{"formula": "rhombohedral Ba2TeSe", "sg": "R-3m", "xc": "r²SCAN+rVV10", "electron mass (in the ab plane) [m_e]": 0.40, "electron mass (along c) [m_e]": 0.41}
{"formula": "cubic dinitrogen tetraoxide", "xc": "r²SCAN+rVV10 shifted to the HSE06 gap", "onset of direct absorption at 10 per μm [eV]": 5.59, "direct absorption at 589 nm [per μm]": 0.00, "efficiency of an ideal solar cell 0.5 μm thick by direct absorption [%]": 0.0}
{"formula": "monoclinic AcAgCl4", "sg": "C2/m", "xc": "r²SCAN+rVV10", "hole mass (along b) [m_e]": 1.1, "hole mass (along a) [m_e]": 4.9, "hole mass (normal to the ab plane) [m_e]": 39}
{"formula": "monoclinic CsBiO2", "sg": "C2/c", "xc": "r²SCAN", "elastic constant (C44) [GPa]": 12.9, "elastic constant (C55) [GPa]": 27.4, "elastic constant (C66) [GPa]": 8.5, "elastic constant (C15) [GPa]": -1.2, "elastic constant (C25) [GPa]": 2.2, "elastic constant (C35) [GPa]": -8.1}